DFT results

rev-vdW-DF2 on r2SCAN+rVV10 geometries gives the reaction Si-CH3 + NH3 → Si-NH2 + CH4 of one molecule with one Si-CH3 bond in organosilicate glass (SiCOH) with two methyl groups to three Si (modelled as Si27C18O45H54) (at one 1.83 Å bond picked for a low product, with the attacked Si bonded to 3 O and 1 C, and the leaving C to 3 H and 1 Si at angles of 110°, 111° and 113° to the bond) (remark: the same calculation in r2SCAN+rVV10 missed its lab check on reaction energies; the glass is a bond-switching model) a reaction energy (from the free gas and the empty glass, with the by-product removed to the gas, negative if favourable) of -0.76 eV.